Calculated properties

Task: estimate the r2SCAN result for Na2IrO3 (C2/m).
Answer: ⟨q_Bader⟩(Na) 0.87 e, ⟨q_Bader⟩(Ir) 1.64 e and ⟨q_Bader⟩(O) -1.13 e